GGA-PBE gives Mo1 O5 W1 (I4mm) a density of electronic states g(E) within roughly 0.2 eV on either side of the Fermi level of 0.414 states/eV per atom. rSCAN predicts that Co2 Rh1 (C2/m) (-3% uniaxial strain along [010]) has a density of electronic states g(E) within roughly 0.2 eV on either side of the Fermi level of 0.944 states/eV per atom, a spin polarisation in the vicinity of the Fermi level of -58.89 % and a largest local spin magnetic moment μ_spin of 1.960 μB. GGA-PBE predicts that PdFe2 (C2/c) has a density of electronic states g(E) within roughly 0.2 eV on either side of the Fermi level of 0.882 states/eV per atom, a spin polarisation in the vicinity of the Fermi level of -67.80 % and a largest local spin magnetic moment μ_spin of 2.775 μB. GGA-PBE gives Cu1 Ni1 (P6̄m2) (remark: doubtful) a density of electronic states g(E) within roughly 0.2 eV on either side of the Fermi level of 0.824 states/eV per atom.